Calculated properties

Q: What does PBEsol give for Bi2 Br1 La1 O4 (space group No. 123)?
A: The V/N is 18.0 Å3/atom.